Computed values

crystal & case & theory & remark & result \\
\hline
amorphous multicomponent oxide with In, Ga and Zn cations in a mole ratio of 1:2:1 & Zn atom (neighbours O at 1.95, 1.99, 2.13 and 2.28 Å; H at 1.69 Å; nearest metal Ga at 2.79 Å; 1.69 Å from the defect) at interstitial H (charge -1; as H on metal; nearest metals Zn at 1.7 Å, Ga at 1.9 Å, Zn at 2.4 Å, Ga at 2.5 Å and In at 3.4 Å) & HSE06 on r²SCAN geometries & such values missed their lab check; a learned potential made the glass; usually not the lowest form at this charge & C_Q(⁶⁷Zn) 20.4 MHz; EFG tensor asymmetry 0.72 \\
non-crystalline Ga-Zn oxide of metal composition Ga:Zn = 1:5 & Zn atom (bonded to 3 O and 1 H; to 4 O without the defect; 1.71 Å from the defect) (the higher in coupling of 2 such) at an O vacancy holding two H (charge 0; as two H on metals; the missing O was bonded to 1 Ga and 3 Zn; nearest metals Ga at 1.8 Å, Zn at 2.0 Å, Zn at 2.7 Å, Zn at 2.8 Å and Zn at 3.1 Å) & HSE06 on r²SCAN geometries & such values missed their lab check; a learned potential made the glass & C_Q(⁶⁷Zn) 10.3 MHz \\
amorphous In-Zn oxide (In:Zn = 1:5) & Zn atom (bonded to 4 O at 1.98 to 2.04 Å), defect-free, quenched sample 6 & LAK on r²SCAN geometries & such values missed their lab check; a learned potential made the glass & C_Q(⁶⁷Zn) 15.5 MHz \\
amorphous multicomponent oxide with In, Ga and Zn cations in a mole ratio of 2:1:3 & Zn atom (bonded to 4 O; 3.23 Å from the defect) at interstitial H (charge -1; as a hydroxyl; nearest metals Ga at 2.3 Å, In at 2.7 Å, Zn at 2.7 Å, In at 2.9 Å and In at 3.0 Å) & HSE06 on r²SCAN geometries & such values missed their lab check; a learned potential made the glass; the structure isn't a minimum in HSE06; it may ionize in a larger cell; metals trap two of the electrons, and in HSE06 such forms are almost never as stable as charge +1; the sign means little, as η is near 1 & C_Q(⁶⁷Zn) 12.7 MHz \\
non-crystalline Ga-Zn oxide of metal composition Ga:Zn = 1:1 & Zn atom (bonded to 4 O; 2.92 Å from the defect) at an O vacancy holding two H (charge +2; as one H on metal and a hydroxyl; the missing O was bonded to 1 Ga and 2 Zn; nearest metals Ga at 1.7 Å, Zn at 2.1 Å, Zn at 2.1 Å, Zn at 2.9 Å and Zn at 3.8 Å) & LAK on r²SCAN geometries & such values missed their lab check; a learned potential made the glass & C_Q(⁶⁷Zn) 27.7 MHz \\
amorphous multicomponent oxide with In, Ga and Zn cations in a mole ratio of 1:1:4 & Zn atom (bonded to 4 O; to 5 O without the defect; 3.74 Å from the defect) at an O vacancy (charge +2; the missing O was bonded to 1 Ga and 2 Zn; nearest metals Zn at 2.1 Å, Zn at 2.3 Å, Ga at 2.9 Å, Zn at 3.1 Å and Zn at 3.2 Å) & DFT-r2SCAN & such values missed their lab check; a learned potential made the glass; the sign means little, as η is near 1 & C_Q(⁶⁷Zn) 21.6 MHz; EFG tensor asymmetry 0.93 \\
non-crystalline In-Zn oxide of metal composition In:Zn = 1:2 & Zn atom (bonded to 4 O; 3.92 Å from the defect) at an O vacancy (charge 0; the missing O was bonded to 2 In and 1 Zn; nearest metals Zn at 1.6 Å, In at 1.7 Å, In at 1.8 Å, In at 3.3 Å and Zn at 3.6 Å) & HSE06 on r²SCAN geometries & such values missed their lab check; a learned potential made the glass & C_Q(⁶⁷Zn) 16.6 MHz \\
amorphous multicomponent oxide with In, Ga and Zn cations in a mole ratio of 1:3:6 & Zn atom (bonded to 4 O at 1.89 to 2.06 Å), pristine structure from quench run 6 & r²SCAN with semicore states & such values missed their lab check; a learned potential made the glass & C_Q(⁶⁷Zn) 32.1 MHz \\